Simulation summary

clean Mo(110), loss peak (mostly the scissor of CH2 bonded to C and three Mo) in the infrared difference spectrum (after less before, reacting groups only, field normal to the surface, 20 cm-1 line width) of the step Et* → CH2=CH2* + H* (earlier: Et is adsorbed alone), 1.1 nm² cell by r2SCAN+rVV10 (remark: not checked against measurements; the product may have lower forms) => per-cell reduction in infrared intensity I$_{IR}$, from peak height as a single-line equivalent 1.1 km/mol
NH$_{2}$/NH-terminated β-Si$_{3}$N$_{4}$(0001) (6.0 NH$_{2}$ nm⁻², 6.0 NH nm⁻²), loss peak (mostly the wag of NH2 bonded to two Si) in the infrared difference spectrum (after less before, reacting groups only, field normal to the surface, 20 cm-1 line width) of the step N-MoF5* + NH3 → N-MoF4(NH2)* + HF (earlier: MoF6 binds at N-H and loses F as HF; one surface proton had also moved), 1.5 nm² cell by r2SCAN+rVV10 (remark: not checked against measurements; the product may have lower forms) => per-cell reduction in infrared intensity I$_{IR}$, from peak height as a single-line equivalent 20 km/mol
clean Ru(0001), loss peak (mostly the umbrella of CH3 bonded to Ru and Si) in the infrared difference spectrum (after less before, reacting groups only, field normal to the surface, 20 cm-1 line width) of the step SiMe3* → SiMe2* + Me* (earlier: SiMe3(NMe2) dissociates at its bond to NMe2), 1.0 nm² cell by r2SCAN+rVV10 (remark: not checked against measurements; the product may have lower forms) => per-cell reduction in infrared intensity I$_{IR}$, from peak height as a single-line equivalent 1.8 km/mol
Q³ α-cristobalite SiO$_{2}$(101) surface (4.9 SiOH nm⁻²), loss peak (mostly the O-H stretch of hydrogen-bonded OH bonded to Si; the lower in wavenumber of 2 such) in the infrared difference spectrum (after less before, reacting groups only, field normal to the surface, 20 cm-1 line width) of the step O-Ru(C5H5)(CO)2* + H2O → O-Ru(OH)(CO)2* + CpH (earlier: RuCpEt(CO)2 binds at O-H and loses Et as C2H6), 1.6 nm² cell by r2SCAN+rVV10 (remark: not checked against measurements; the product may have lower forms) => per-cell reduction in infrared intensity I$_{IR}$, from peak height as a single-line equivalent 23 km/mol
AlN(10-10) passivated with one NH$_{2}$ group on every outermost Al and one H atom on every outermost N, loss peak (mostly the N-H stretch of weakly hydrogen-bonded NH bonded to three Al) in the infrared difference spectrum (after less before, reacting groups only, field normal to the surface, 20 cm-1 line width) of the step N-H* + N-Hf(NH2)3* → (N)2Hf(NH2)2* + NH3 (earlier: HfCl4 binds at N-H and loses Cl as HCl, then NH3 replaces the grafted group's Cl with NH2, releasing HCl (three times)), 0.9 nm² cell by r2SCAN+rVV10 (remark: not checked against measurements; the product may have lower forms) => per-cell reduction in infrared intensity I$_{IR}$, from peak height as a single-line equivalent 10 km/mol
a-InGaZnO$_{4}$ terminated by OH at an areal density of 6.9 nm⁻², loss peak (mostly the O-H stretch of weakly hydrogen-bonded OH bonded to Ga and In) in the infrared difference spectrum (after less before, reacting groups only, field normal to the surface, 20 cm-1 line width) of the step O-H* + O-Si(SiCl3)Cl2* → (O)2Si(SiCl3)Cl* + HCl (earlier: Si2Cl6 binds at O-H and loses Cl as HCl; SiCl3 = trichlorosilyl), 1.2 nm² cell by r2SCAN+rVV10 (remark: not checked against measurements; one small patch, and a learned potential made the glass; the product may have lower forms) => per-cell reduction in infrared intensity I$_{IR}$, from peak height as a single-line equivalent 33 km/mol
otherwise unpassivated Si(001)-2×1 surface, loss peak (mostly the symmetric Si-H stretch of SiH2 bonded to two Ge) in the infrared difference spectrum (after less before, reacting groups only, field normal to the surface, 20 cm-1 line width) of the step SiH2* → SiH* + H* (bridging neighbouring atoms of two dimers in one row (Ge and Ge)), 2.4 nm² cell by r2SCAN+rVV10 (remark: not checked against measurements; the product may have lower forms) => per-cell reduction in infrared intensity I$_{IR}$, from peak height as a single-line equivalent 27 km/mol